We ran HSE on W on the Hf site complexed with Si on the Hf site in ordered Hf₀.₅Zr₀.₅O₂ (#7) (polar orthorhombic phase, Hf and Zr in alternate (001) planes, charge 0, spin 1, about C1 symmetry, nucleus: W with 7 O at 1.97 to 2.37 Å, part of the defect and with the most spin) (remark: transition-metal guests' couplings missed their lab check; much of the isotropic part may be the PAW potential's error; the PAW potential made test molecules' isotropic parts too large; the orbital term is left out, and may be large; the isotropic part lacks core polarization; in a test radical the isotropic part was over 25% off the all-electron value) and found that its ¹⁸³W isotropic hyperfine coupling constant is -176 MHz.
We ran HSE on W on the Hf site complexed with Mg on the Hf site in monoclinic hafnium(IV) oxide (charge -2, spin 1, about C1 symmetry, nucleus: W with 7 O at 1.96 to 2.22 Å, part of the defect and with the most spin) (remark: transition-metal guests' couplings missed their lab check; much of the isotropic part may be the PAW potential's error; the PAW potential made test molecules' isotropic parts too large; the orbital term is left out, and may be large; the isotropic part lacks core polarization; in a test radical the isotropic part was over 25% off the all-electron value) and found that its ¹⁸³W isotropic hyperfine coupling constant is -176 MHz.